Calculated properties

Crystal & System & Method & Remark & Standard Gibbs energy change at 25 °C [kJ/mol] \\
\hline
aqueous conversion of [Fe(C6H5O7)(OH)(H2O)2]²⁻ (octahedral, quintet, ligand bound by 1 alcohol OH and 2 carboxyl O, protonated at coordinated alcohol O) to [Fe(C6H5O7)(OH)(H2O)3]²⁻ (octahedral, quintet, ligand bound by 1 alcohol OH and 1 carboxyl O, protonated at coordinated alcohol O) & balanced by liquid water; ligand, in any protonation state: citrate & LC-ωPBE-D3(BJ)/SMD//B3LYP-D4 with no outer waters & not checked against measurements & 34.2 \\
aqueous conversion of [Sc(C3H3O4)(H2O)5]²⁺ (pentagonal bipyramidal, singlet, ligand bound by 2 carboxyl O, protonated at carboxyl O) to [Sc(C3H3O4)(H2O)6]²⁺ (capped trigonal prismatic, singlet, ligand bound by 1 carboxyl O, protonated at carboxyl O) & balanced by liquid water; ligand, in any protonation state: malonate & r²SCAN-D4/SMD//B3LYP-D4 with no outer waters & not checked against measurements & 12.1 \\
the aqueous conversion of [WO(C2H3O2)(OH)2(H2O)2] (distorted octahedral, doublet, ligand bound by 1 carboxyl O) to [WO(C2H3O2)(OH)2(H2O)] (trigonal bipyramidal, doublet, ligand bound by 1 carboxyl O) & balanced by liquid water; ligand, in any protonation state: acetate & LC-ωPBE-D3(BJ)/SMD//B3LYP-D4 with no outer waters & not checked against measurements & 12.5 \\
aqueous conversion of [Ga(C8H4O4)(H2O)4]⁺ (octahedral, singlet, ligand bound by 2 carboxyl O) to [Ga(C8H5O4)(OH)(H2O)3]⁺ (trigonal bipyramidal, singlet, ligand bound by 1 carboxyl O, protonated at carboxyl O) & balanced by liquid water; ligand, in any protonation state: phthalate & PBE0-D3(BJ)/SMD//B3LYP-D4 with no outer waters & not checked against measurements & 7.0 \\
aqueous conversion of [Ce(C2H4NO2)2(OH)(H2O)3] (dodecahedral, doublet, ligand bound by 2 amine N and 2 carboxyl O) to [Ce(C2H4NO2)2(OH)(H2O)3] (pentagonal bipyramidal, doublet, ligand bound by 1 amine N and 2 carboxyl O) & ligand, in any protonation state: glycinate & r²SCAN-D4/SMD//B3LYP-D4 with no outer waters & not checked against measurements; Ce's f orbital was held fixed, which can move it by several kJ/mol & -2.7 \\
aqueous conversion of [ScF3(OH)(H2O)2]⁻ (distorted octahedral, singlet) to [ScF3(OH)]⁻ (tetrahedral, singlet) & reaction balanced with liquid water & r²SCAN-D4/SMD//B3LYP-D4 with no outer waters & not checked against measurements & 10.8 \\
aqueous conversion of [GeCl(OH)(H2O)2] (seesaw, singlet) to [GeCl(OH)] (bent, singlet) & reaction balanced with liquid water & ωB97M-V/SMD//B3LYP-D4 with no outer waters & not checked against measurements & 1.2 \\
aqueous conversion of [Zr(C9H6NO)(OH)(H2O)4]²⁺ (distorted pentagonal bipyramidal, singlet, ligand bound by 1 phenolic O and 1 ring N) to [Zr(C9H7NO)(OH)2(H2O)5]²⁺ (dodecahedral, singlet, ligand bound by 1 phenolic O, protonated at ring N) & balanced by liquid water; ligand, in any protonation state: 8-hydroxyquinolinate & r²SCAN-D4/SMD//B3LYP-D4 with no outer waters & not checked against measurements & 8.9 \\
aqueous conversion of [Ga(C10H13N2O8)(H2O)] (octahedral, singlet, ligand bound by 2 amine N and 3 carboxyl O, protonated at carboxyl O) to [Ga(C10H13N2O8)] (octahedral, singlet, ligand bound by 2 amine N and 4 carboxyl O, protonated at carboxyl O) & balanced by liquid water; ligand, in any protonation state: ethylenediaminetetraacetate & ωB97M-V/SMD//B3LYP-D4 with no outer waters & not checked against measurements & -2.0 \\
aqueous conversion of [Ce(C9H6NO)(H2O)6]²⁺ (square antiprismatic, doublet, ligand bound by 1 phenolic O and 1 ring N) to [Ce(C9H6NO)(H2O)8]²⁺ (tricapped trigonal prismatic, doublet, ligand bound by 1 phenolic O) & balanced by liquid water; ligand, in any protonation state: 8-hydroxyquinolinate & r²SCAN-D4/SMD//B3LYP-D4 with no outer waters & not checked against measurements; Ce's f orbital was held fixed, which can move it by several kJ/mol & 14.0 \\
the aqueous conversion of [Hf(C2H4NO2)(OH)2(H2O)3]⁺ (pentagonal bipyramidal, singlet, ligand bound by 1 amine N and 1 carboxyl O) to [Hf(C2H5NO2)(OH)3(H2O)2]⁺ (octahedral, singlet, ligand bound by 1 carboxyl O, protonated at amine N) & balanced by liquid water; ligand, in any protonation state: glycinate & r²SCAN-D4/SMD//B3LYP-D4 with no outer waters & not checked against measurements & -2.7 \\
aqueous conversion of [TiO(C3H3O4)(H2O)3]⁺ (distorted octahedral, singlet, ligand bound by 2 carboxyl O, protonated at carboxyl O) to [Ti(C3H3O4)(OH)2(H2O)3]⁺ (octahedral, singlet, ligand bound by 1 carboxyl O, protonated at carboxyl O) & balanced by liquid water; ligand, in any protonation state: malonate & ωB97M-V/SMD//B3LYP-D4 with no outer waters & not checked against measurements & 6.7 \\